At the DD-r2SCANH level, KBiSTe (Cm) (remark: doubtful: a label or description may not fit the structure that was computed) shows a theoretical band gap of 1.39 eV.
According to HSE, tetragonal strontium zirconium oxide (I4/mcm) (at 3 GPa) has a theoretical band gap of 5.31 eV.
At the HSEsol level, W₂VTaS₈ (tungsten vanadium tantalum sulfide) (Imm2) shows a theoretical band gap of 0.00 eV.
At the DD-PBE0 level, BaHOI (P6₃mc) shows a theoretical band gap of 5.94 eV.
According to HSE, WSTe (Aem2) (on the lattice of HfSTe) has a theoretical band gap of 0.00 eV.
According to GGA-PBEsol, Ta₄SnC₂As (P6̄m2) (+1.6% biaxial strain in the (0001) plane) has a theoretical band gap of 0.00 eV.
At the PBEsol+U level, CuHgScTe₃ (copper mercury scandium telluride) (Cm) shows a theoretical band gap of 0.94 eV.
According to N12, intermetallic CuAl (P6̄m2) (remark: doubtful: it relaxed to a cell whose proportions differ from the given one's by over 8%) has a theoretical band gap of 0.00 eV. In the lab, CuAl (C2/m) shows a band gap of 0 eV (metallic, no gap).